DFT results

formula; symmetry; system; theory; E_form (E_F at midgap) [eV]
triclinic Pr2MoB2O9; P-1; silicon atom occupying a boron lattice site (Si_B), 2i site at (0.24, 0.75, 0.84), under the growth conditions most favorable for the defect; r2SCAN with HSE06 band edges; 0.49
orthorhombic ScNbO4; Pnc2; interstitial hydrogen (H_i), optimal growth conditions for forming the defect; r2SCAN with HSE06 band edges; 0.09
orthorhombic ordered CdTe0.25Se0.75; Pmm2; chromium atom occupying a cadmium lattice site (Cr_Cd), 2h site at (0.5, 0.26, 0.54), under the most favorable growth conditions for the defect; r2SCAN+rVV10 with HSE06 band edges; 0.90
tetragonal AgCd2InS4; I-42m; antisite indium on the cadmium sublattice (In_Cd), optimal growth conditions for forming the defect; r2SCAN+rVV10 with HSE06 band edges; 0.10